Calculated properties

r2SCAN on HSE06 geometries gives a Nb–Sc defect pair (Nb_Hf–Sc_Hf) in monoclinic HfO2 (charge -1, spin 1/2, about C1 symmetry, nucleus: Hf with 7 O at 2.02 to 2.26 Å, 3.39 Å from the atom with the most spin) (remark: hardly checked against measurements for such a metal; the isotropic part lacks core polarization) an isotropic hyperfine coupling constant of ¹⁷⁷Hf of 25.3 MHz and an axial part (A∥ − A_iso)/2 of the ¹⁷⁷Hf hyperfine tensor of 0.41 MHz.